{"formula": "NH-terminated TiN(111) (1 ML of NH on the sites of the next N layer)", "case": "surface Ti atom (bonded to 3 N, and to 3 O of the adsorbate; 1.0 Å above the adsorbate-free surface's top heavy atom) beside intact adsorbed O3, coverage 1.08 per nm²", "xc": "r2SCAN ΔSCF on r2SCAN+rVV10 geometries", "remark": "its lab check passed, but had no case like this; an idealized termination; its calibration, in a metal, may not carry over; at best metastable, as a reacted form is lower; a bond of the surface opens", "Ti 2p3/2 core-level binding energy (CLBE, Fermi-level reference, aligned to one measured peak) [eV]": 455.84}
{"formula": "monoclinic Ga2O3", "case": "Ti–Be complex (Ti_Ga–Be_Ga), charge 0, at a 4-fold site of Ga and a 6-fold site of Ga, C1 symmetry, local vibrational mode: the only one", "xc": "RPBE at r2SCAN's lattice", "remark": "its lab check passed, but had no case like this; may lie within the host's longitudinal optical band", "harmonic vibrational frequency [cm-1]": 816}
{"formula": "initially adsorbate-free Al(111) slab with H added at an areal density of 10.9 nm⁻²", "case": "recoil ejection of AlH from the surface, kick along the outward normal to the group AlH as a whole, which has 3 Al-Al and 3 Al-H bonds to the surface and whose Al lies 1.58 Å below the highest atom, 0.83 nm² cell at 0 K", "xc": "r2SCAN", "mean d_Al-Al to the surface prior to the kick [Å]": 2.98, "pre-kick mean Al-H bond length to the surface [Å]": 1.66, "intragroup Al-H bond length before the kick [Å]": 1.58, "total Bader charge of the group before recoil [e]": 1.49, "Bader effective charge of the struck aluminum atom before momentum transfer [e]": 2.18, "average net atomic charge (Bader) per Al atom bonded to it before the recoil is applied [e]": 0.49}
{"formula": "wurtzite AlN", "sg": "P63mc", "case": "Be on Al's site next to a vacancy of Al, in its lowest form at each charge", "xc": "r2SCAN", "remark": "the spin is unsure; the pair may not be bound; not checked against measurements", "(1-/2-) charge transition level above the VBM [eV]": 1.83, "pressure coefficient of the (-1/-2) charge transition level with respect to the valence band edge [meV/GPa]": 6, "d(EC − ET)/dp, -1/-2 level [meV/GPa]": 36}
{"formula": "α-cristobalite SiO2(101) slab bearing 4.9 single silanols (≡Si-OH) per square nanometer of surface", "case": "band of the Hf-O stretch of OH bonded to Hf (mixed with the bend of OH bonded to Hf; the 3rd highest in wavenumber of 3 such; 2 modes per cell) at the reacting site before the step Hf-O-H* + AlMe3 → Hf-O-AlMe2* + CH4 (earlier: HfCl4 binds at O-H and loses Cl as HCl, then H2O replaces the grafted group's Cl with OH, releasing HCl (three times)), 1.6 nm² cell", "xc": "r2SCAN+rVV10", "remark": "not checked against measurements", "IIR per cell (E ⊥ surface) [km/mol]": 14}
{"formula": "H loss from SiH3CH3* to give SiH2CH3* and H* on the Si-terminated (112) facet of tetragonal-phase WSi2 already carrying 18.5 W adatoms per nm²", "case": "1.24 nm² cell", "xc": "harmonic transition-state theory on RPBE//rev-vdW-DF2", "remark": "an adsorbed state may be short-lived; it may split as it lands; the barrier may be far too high, as the path may not begin at the reactant's lowest pose; the layer is metastable; the barrier may be far too high, as the top wasn't joined to the reactant; no saddle, as the path falls straight to the products", "lg(k_fwd/s⁻¹) at 200 °C": 6.7, "lg(k_fwd/s⁻¹) at 300 °C": 7.7, "lg(k_fwd/s⁻¹) at 400 °C": 8.5}
{"formula": "monoclinic HfO2", "sg": "P21/c", "case": "Ti–F complex (Ti_Hf–F_O), charge 0, spin 1/2, on the O site with 3 Hf at a mean 2.08 Å, about C1 symmetry", "xc": "PBEsol on HSE06 geometries", "total net spin on fluorine atoms [electrons]": 0.02, "total net spin on hafnium atoms [electrons]": 0.04, "total net spin on oxygen atoms [electrons]": 0.08, "total net spin on titanium atoms [electrons]": 0.85}
{"formula": "cubic RuSi", "sg": "Pm-3m", "case": "Co diffusing by the vacancy mechanism, on Si's site, paired with a vacancy of Si", "xc": "PBEsol on r2SCAN geometries", "remark": "not checked against measurements; a structure wasn't relaxed in its final electronic state; activation energies built on it missed their lab check", "3D migration barrier [eV]": 3.31, "peak energy of the highest impurity–vacancy exchange step, measured from the most strongly bound impurity–vacancy pair [eV]": 3.31}
{"formula": "orthorhombic Si2Zr", "sg": "Cmcm", "case": "unsupported 0.48-nm-thick nanosheet with (110) faces, made, 8 atomic layers, both faces Si-terminated and cut 0.37 Å above the next Si layer, 300 K, current along [1-10]", "xc": "PBEsol + non-self-consistent spin-orbit coupling on rescaled r2SCAN geometries", "remark": "not checked against measurements; partly reconstructed from the ideal cut", "ballistic-limit G/W (chemical potential shift Δμ = -0.2 eV) [G₀/nm]": 1.66, "ballistic-limit G/W (chemical potential shift Δμ = -0.1 eV) [G₀/nm]": 1.65, "ballistic-limit G/W (chemical potential shift Δμ = +0.1 eV) [G₀/nm]": 2.24, "ballistic-limit G/W (chemical potential shift Δμ = +0.2 eV) [G₀/nm]": 2.32}
{"formula": "hydroxyl-terminated alpha-Al2O3(1-102) with 4.1 terminal and 4.1 bridging OH groups per square nanometer", "case": "surface Al atom (bonded to 5 O, and to Cl of the adsorbate; 1.7 Å below the adsorbate-free surface's top heavy atom; one of 2 alike) beside intact adsorbed HfCl4, coverage 0.82 per nm²", "xc": "HSE06 ΔSCF on r2SCAN+rVV10 geometries", "remark": "its lab check passed, but had no case like this; its calibration, in a metal, may not carry over; a bond of the surface opens", "Al 2p3/2 core ionization energy (relative to the vacuum level of the surface with no adsorbate, calibrated using one experimental peak) [eV]": 78.98}
{"formula": "cubic RuTi", "sg": "Pm-3m", "case": "Be replacing Ru", "xc": "optB86b-vdW on r2SCAN geometries", "remark": "not checked against measurements", "solution energy of Be relative to bulk Be and bulk Ru [eV]": 1.48}
{"formula": "reaction Ir(C2H4)2(acac)* → Ir(C2H4)(acac)* + C2H4* on Ir(211) precovered with 2.2 Si per nm²", "case": "1.82 nm² cell, acac: acetylacetonate", "xc": "r2SCAN+rVV10//rev-vdW-DF2", "remark": "the same calculation in rev-vdW-DF2 missed its lab check on clean surfaces' barriers; only an estimate, as no saddle converged", "transition-state energy relative to the gas-phase reactant [eV]": -3.66}